At the optB88-vdW//rev-vdW-DF2 level, an adlayer of atomic Ni on Ni/Si-terminated NiSi(010) (axes b < a < c) (1.16 nm² cell) (remark: not checked against measurements; the surface itself rearranges; at best metastable in rev-vdW-DF2; may be far too high, as forms that rebuild the surface were set aside) shows a mean formation energy per adsorbate (23.4 per nm², against Ni(s)) of 0.05 eV. At the optB88-vdW//rev-vdW-DF2 level, a layer of adsorbed 2,4-pentanedionate on the Al-terminated (100) facet of NiAl (1.0 nm² cell, acac: acetylacetonate) (remark: not checked against measurements) shows a mean formation energy per adsorbate (1.0 per nm², against CH4(g), H2O(g) and H2(g)) of 1.46 eV, a mean formation energy per adsorbate (2.0 per nm², against CH4(g), H2O(g) and H2(g)) of 1.52 eV, a mean formation energy per adsorbate (3.0 per nm², against CH4(g), H2O(g) and H2(g)) of 1.67 eV and a mean formation energy per adsorbate (4.0 per nm², against CH4(g), H2O(g) and H2(g)) of 2.42 eV. At the r2SCAN+rVV10//rev-vdW-DF2 level, surface-bound CH₃O on the (100) facet of rhodium (cell cross-section 1.16 nm^2) (remark: the surface itself rearranges; at best metastable in rev-vdW-DF2; a forced packing, past saturation) shows a mean formation energy per adsorbate (12.0 per nm², against CH4(g), H2O(g) and H2(g)) of 1.65 eV. At the optB88-vdW//rev-vdW-DF2 level, an adlayer of NH₂ on the Al-terminated (101̄1) surface of Ni₂Al₃ (cell cross-section 1.21 nm^2) (remark: not checked against measurements; the surface itself rearranges; at best metastable in rev-vdW-DF2; may be far too high, as forms that rebuild the surface were set aside) shows a mean formation energy per adsorbate (14.1 per nm², against NH3(g) and H2(g)) of -0.58 eV. According to RPBE//rev-vdW-DF2, surface-bound CN on the (100) facet of iridium (cell cross-section 1.19 nm^2) has a mean formation energy per adsorbate (0.8 per nm², against CH4(g), NH3(g) and H2(g)) of 2.25 eV, a mean formation energy per adsorbate (3.4 per nm², against CH4(g), NH3(g) and H2(g)) of 2.29 eV, a mean formation energy per adsorbate (5.0 per nm², against CH4(g), NH3(g) and H2(g)) of 2.42 eV, a mean formation energy per adsorbate (6.7 per nm², against CH4(g), NH3(g) and H2(g)) of 2.60 eV, a mean formation energy per adsorbate (7.6 per nm², against CH4(g), NH3(g) and H2(g)) of 2.74 eV and a mean formation energy per adsorbate (8.4 per nm², against CH4(g), NH3(g) and H2(g)) of 2.85 eV. According to rev-vdW-DF2, Ti₅Si₃(0001) slab with Si/Ti termination and a SiF adsorbate layer (cell cross-section 1.44 nm^2) (remark: not checked against measurements) has a mean formation energy per adsorbate (9.7 per nm², against HF(g), SiH4(g) and H2(g)) of -1.54 eV, a mean formation energy per adsorbate (12.5 per nm², against HF(g), SiH4(g) and H2(g)) of -1.43 eV, a mean formation energy per adsorbate (13.2 per nm², against HF(g), SiH4(g) and H2(g)) of -1.40 eV and a mean formation energy per adsorbate (14.6 per nm², against HF(g), SiH4(g) and H2(g)) of -1.30 eV. According to optB88-vdW//rev-vdW-DF2, an adlayer of HfCp on Si-terminated HfSi(210) (axes b < c < a) (cell cross-section 2.14 nm^2) (remark: not checked against measurements; lies above a mixture of thinner and denser layers in rev-vdW-DF2) has a mean formation energy per adsorbate (1.4 per nm², against Hf(s), CH4(g) and H2(g)) of 4.27 eV, a mean formation energy per adsorbate (1.9 per nm², against Hf(s), CH4(g) and H2(g)) of 4.26 eV, a mean formation energy per adsorbate (2.3 per nm², against Hf(s), CH4(g) and H2(g)) of 4.30 eV and a mean formation energy per adsorbate (2.8 per nm², against Hf(s), CH4(g) and H2(g)) of 4.26 eV. According to rev-vdW-DF2, an overlayer of F adatoms on the Al/Cu-terminated θ-phase CuAl₂(101) surface (cell cross-section 1.41 nm^2) (remark: not checked against measurements; lies above a mixture of thinner and denser layers in rev-vdW-DF2) has a mean formation energy per adsorbate (4.3 per nm², against F2(g)) of -4.20 eV. At the optB88-vdW//rev-vdW-DF2 level, an adlayer of MeCp on Al-terminated D023-ZrAl3(110) (cell cross-section 2.45 nm^2) (remark: not checked against measurements; lies above a mixture of thinner and denser layers in rev-vdW-DF2) shows a mean formation energy per adsorbate (3.3 per nm², against CH4(g) and H2(g)) of 5.52 eV. At the rev-vdW-DF2 level, an adlayer of atomic I on Al/Ru-terminated RuAl(110) (1.01 nm² cell) (remark: not checked against measurements) shows a mean formation energy per adsorbate (1.0 per nm², against I2(g)) of -2.14 eV, a mean formation energy per adsorbate (2.0 per nm², against I2(g)) of -2.22 eV, a mean formation energy per adsorbate (3.0 per nm², against I2(g)) of -2.19 eV, a mean formation energy per adsorbate (3.9 per nm², against I2(g)) of -2.19 eV, a mean formation energy per adsorbate (4.9 per nm², against I2(g)) of -2.07 eV and a mean formation energy per adsorbate (5.9 per nm², against I2(g)) of -1.97 eV. At the RPBE//rev-vdW-DF2 level, an adlayer of CuCp on Al/Cu-terminated η2-CuAl(001) (axes b < c < a) (cell cross-section 1.48 nm^2) (remark: not checked against measurements) shows a mean formation energy per adsorbate (4.7 per nm², against Cu(s), CH4(g) and H2(g)) of 7.34 eV.